interstitial H near the a-HfO2/a-Al2O3 interface, on the a-Al2O3 side, 0.3 Å from interface 2, bonds: 1 O at charge +1, 2 Hf at charge -1 by HSE06 hybrid DFT (remark: one site in one model; a metastable level; its depth differs with its charge; this method missed its lab check) → Fermi level above the amorphous HfO2 VBM at which charge states +1 and 0 have equal formation energy 5.18 eV, (+1/0) charge transition level below the CBM of amorphous HfO2 0.38 eV, Fermi level above the amorphous Al2O3 VBM at which charge states +1 and 0 have equal formation energy 4.95 eV, (+1/0) charge transition level below the CBM of amorphous Al2O3 0.49 eV
interstitial O near the a-HfO2/a-SiO2 interface, 2.2 Å into the amorphous SiO2 from interface 2, bonded to 1 O + 1 Si at charge 0, bonded to 1 Hf + 1 Si at charge -2 by TASK (remark: one site in one model; includes a wider rearrangement of the stack; not converged with the cell's size; the same calculation in HSE06 missed its lab check) → Fermi level above the amorphous HfO2 VBM at which charge states 0 and -2 have equal formation energy 0.85 eV